Simulation summary

MS-PBEl predicts that CaSrSi (110) (space group F-43m) (10.4-Å-thick slab) has an ionization potential of 2.97 eV.
PBEsol predicts that CuZr<sub>6</sub>As<sub>2</sub> (10-10) (space group P-62m) (6.4-Å-thick slab) has a work function of 3.74 eV.
HSEsol gives the (110) surface of Mo4Cr5 (space group I4/mmm) (18.9 Å film) an average DOS within approximately ±0.2 eV of the Fermi level of 0.525 states/eV per atom.
PBEsol gives a neutral Si interstitial in Sc2FeSiSn (space group C2/m) (30-atom cell) a maximum change in position of a host atom of 0.409 Å.
HSE06 predicts that Au<sub>2</sub>NiLa (001) (space group Cmcm) (15.0-Å-thick slab) (remark: doubtful: it includes the strain energy of another functional's geometry) has a γ<sub>surf</sub> of 1.13 J/m^2.
SevenNet-0 (machine-learned potential) predicts that As<sub>In</sub><sup>0</sup> (site 3 of 6) in AlIn<sub>6</sub>As<sub>6</sub>Sb (space group R3m) (vs. pure elements, 42 atoms/cell) has an E<sub>form</sub> of 0.66 eV.
PET-OMat-S (machine-learned potential) gives TaNb3As2P2 (space group Cm) an average volume per atom of 17.0 Å³/atom.
r2SCAN predicts that Al<sub>Sn</sub> in SnCdPSb (space group I2<sub>1</sub>2<sub>1</sub>2<sub>1</sub>) (1 in every 8 substituted) has a cell parameter a of 6.113 Å, a cell parameter along the b axis of 6.226 Å, a c of 12.39 Å, a ⟨d<sub>NN</sub>⟩ (dopant site, 4-fold coordination) of 2.539 Å and a relative change in volume per atom of -1.550 %.
HSE06 predicts that CuZr<sub>2</sub>S<sub>4</sub> (space group I4<sub>1</sub>/amd) has an average DOS within approximately ±0.4 eV of the Fermi level of 0.320 states/eV per atom.
r2SCAN predicts that NbBiBa<sub>2</sub>O<sub>6</sub> (010) (space group C2/m) (9.0-Å-thick slab) has an ionization potential of 4.34 eV.
optB86b-vdW predicts that a sheet of Hf2TiSe4Te2 (space group C2/m) (2 layers) has a work function of 5.23 eV.
r2SCAN predicts that Ag<sub>4</sub>La<sub>3</sub>Ba (space group P4/mmm) has a cell parameter a of 5.497 Å and a c of 7.689 Å.
PBEsol predicts that MoHfTi<sub>2</sub>C<sub>4</sub> (space group C2/m) has a bulk elastic modulus of 284 GPa.
PBEsol predicts that the (001) surface of TaSn (space group P213) (8.1 Å film) has a γ<sub>surf</sub> of 1.55 J/m^2.
r2SCAN predicts that Si<sub>C</sub><sup>0</sup> (next to 3 Si and 1 Sn) in SnSi<sub>4</sub>C<sub>3</sub>Ge<sub>2</sub> (space group P3m1) (30-atom host supercell) has an average outward breathing displacement of the defect's nearest neighbours of 0.261 Å and a maximum change in position of a host atom of 0.291 Å.
r2SCAN gives Mo<sub>3</sub>Ti<sub>2</sub>Si<sub>4</sub> (100) (space group P2<sub>1</sub>/c) (12.3-Å-thick slab) an average DOS within approximately ±0.2 eV of the Fermi level of 0.668 states/eV per atom.
SevenNet-l3i5 (machine-learned potential) predicts that RuSr<sub>2</sub>KO<sub>5</sub> (010) (space group Immm) (12.2-Å-thick slab) (remark: not the ground state) has a γ<sub>surf</sub> of 0.84 J/m^2.
BLYP predicts that Ti<sub>Ta</sub><sup>0</sup> (site 1 of 2) in NbTa<sub>2</sub>TiC<sub>3</sub> (space group R3m) (28-atom host supercell) has an average DOS within approximately ±0.4 eV of the Fermi level of 0.522 states/eV per atom.
PBEsol+D3(BJ) gives Te<sub>S</sub> in Mg<sub>3</sub>S<sub>2</sub>Se (space group Immm) (1 in every 18 substituted) a computed width of the largest electronic gap close to E<sub>F</sub> of 1.993 eV and a computed energy of the lowest unoccupied state relative to the highest occupied state of 1.993 eV.
r2SCAN predicts that LaBaNSe (space group Pca2<sub>1</sub>) has a cell parameter a of 6.859 Å, a cell parameter along the b axis of 10.80 Å, a c of 6.566 Å, a ρ of 5.040 g cm⁻³, an average nearest-neighbor distance of 2.631 Å and a nearest-neighbor distance averaged over Ba atoms of 2.827 Å.
PBEsol+SOC predicts that Ba substituting for Cs in Cs2NaCeCl6 (space group Fm-3m) (1 in 8) (remark: doubtful: the moment doesn't fit the electron count, so bands are partly filled on this k-mesh) has a net spin magnetic moment per cell of 4.797 μB, a maximum site-projected spin moment of 1.142 μB and a maximum absolute m<sub>orb</sub> over all atomic sites of 0.986 μB.
HSE06 predicts that SnPbO<sub>3</sub> (11-20) (space group R-3) (5.5-Å-thick slab) has a γ<sub>surf</sub> of 0.61 J/m^2.
PBEsol predicts that ZnSc<sub>4</sub> (101) (space group I4/mmm) (9.6-Å-thick slab) has a γ<sub>surf</sub> of 1.50 J/m^2.
HSE06 predicts that Zn<sub>2</sub>Pd<sub>3</sub>Pt<sub>2</sub> (space group C2/m) has a computed energy gap of 0.00 eV.
MS0 predicts that Mo<sub>Sn</sub><sup>0</sup> (site 1 of 2) in Sn<sub>2</sub>MoNbS<sub>8</sub> (space group Pmm2) (24-atom host supercell) has an average DOS within approximately ±0.4 eV of the Fermi level of 0.416 states/eV per atom.
HSE06 gives Sn<sub>3</sub>CdSe<sub>4</sub> (10-10) (space group R-3m) (6.0-Å-thick slab) a computed energy gap of 0.35 eV.
PBEsol gives In<sub>8</sub>Sr (100) (space group I4/mmm) (19.6-Å-thick slab) (remark: doubtful: the cells may differ in a second way, such as a distortion that only some of them made, so their differences needn't come from the stated change) an average DOS within approximately ±0.2 eV of the Fermi level of 0.513 states/eV per atom.
rMS-RPBEl predicts that In<sub>2</sub>Se (0001) (space group P-3m1) (11.1-Å-thick slab) has an average DOS within approximately ±0.2 eV of the Fermi level of 0.430 states/eV per atom.
PET-OMat-S (machine-learned potential) predicts that NiAlCu3 (space group Cm) has an average volume per atom of 12.2 Å³/atom.
rVV10 gives Fe<sub>Si</sub> in CuSiO<sub>3</sub> (space group Pmma) (1 in every 6 substituted) (remark: not the ground state) a net spin magnetic moment per cell of 4 μB and a maximum site-projected spin moment of 3.188 μB.
r2SCAN predicts that Al<sub>2</sub>RhNb (110) (space group P4/mmm) (4.1-Å-thick slab) has a work function of 4.29 eV.
r2SCAN gives Al<sub>3</sub>Fe<sub>4</sub>Ta (110) (space group P4/mmm) (6.2-Å-thick slab) a γ<sub>surf</sub> of 2.01 J/m^2.